First-principles data

* Pd diffusing along the Cu(111)/TiN(111) CSL interface (N termination), near-coincidence 4:3 cell, rotated through 30°, TiN layer under -2.4% and -2.4% in-plane strain: RPBE (remark: the same calculation in r2SCAN missed its lab check; an idealized interface) energy of Pd in the substitutional position above its ground-state configuration there 0.00 eV, E(Pd_Cu + V_Cu pair) − E(most stable Pd state there) 0.15 eV